Simulation summary

We ran PBEsol ΔSCF on r²SCAN+rVV10 geometries on a surface Ru atom (bonded to 9 Ru, and to Br of the adsorbate; 1.2 Å below the adsorbate-free surface's top heavy atom) beside intact adsorbed HBr on (2×2)-O_hcp/Ru(0001) at θ_O = 0.25 (adsorbed at an areal density of 0.99/nm²) (remark: at best metastable, as a reacted form is lower) and found that its Ru 3d5/2 core-electron binding energy (CEBE) from EF on a scale anchored to one measured line is 279.66 eV and its Ru 3d5/2 CLS relative to the substrate component is -0.34 eV.